Computed values

Compound & Symmetry & Case & Functional & Theoretical electronic band gap [eV] & observed \\
\hline
La2Y4Sn3O2 & I4/mmm & (101) face, 13.7 Å slab & HSE & 0.00 & - \\
PdNi2Zn3 & - & (110) surface slab, ca. 8 Å thick & DFT-LDA & 0.00 & - \\
Ru10SiGe & C2/m & - & GGA-PBEsol & 0.00 & - \\
WMoAl2N4 & P3m1 & (11-20) surface, 7.5 Å film & HSE & 0.00 & - \\
PbCdBr2I2 & P-1 & - & LC-ωPBE & 8.04 & - \\
CeIr2Sn2 & P4/nmm & (100) face, 4.4 Å slab & HISS & 0.00 & - \\
Mg2Sc2Pd5Pt7 & I-42m & - & r²SCAN & 0.00 & - \\
hafnium(IV) oxide (HfO2) & P42/nmc & (101) face, 5.8 Å slab & DFT-LDA & 4.00 & HfO2 (phase not stated): band gap 6.0 eV (gate dielectric) \\
Sr4Ir2CdIn3 & Cm & - & HSE & 0.00 & - \\
MgY2Ag & - & (110) surface slab, ~10 Å thick, outermost Ag replaced by Cd & HSE & 0.00 & - \\
In3Te & Pnma & (001) face, 6.5 Å slab & r²SCAN & 0.00 & - \\
AlGaSSe2 & Cc & - & HSE & 2.85 & - \\
PdCuSn2 & P-3m1 & (11-20) surface, 4.1 Å film & HSE & 0.00 & - \\
SrAuAg2 & R3m & (11-20) face, 7.0 Å slab & r²SCAN & 0.00 & - \\
AlB2-type tantalum diboride & - & - & MS-PBEl & 0.00 & band gap 0 eV (metallic, no gap) \\
MgZrRhZn & F-43m & - & HSE & 0.00 & - \\